Computed values

The (10$\bar{1}$0) surface of hexagonal SnCa$_3$ [P6$_3$/mmc, No. 194] (12.3 Å thick film) was studied in r2SCAN, where its mean distance to the nearest neighbour equals 3.444 Å, its distance between the film's outermost nuclei equals 10.56 Å and its shortest distance between two atoms equals 3.373 Å.
The (100) surface of B19 PtNb (4.6 Å thick film) was studied in HSE06, where its density of states within about 0.2 eV of the Fermi level equals 0.979 states/eV per atom.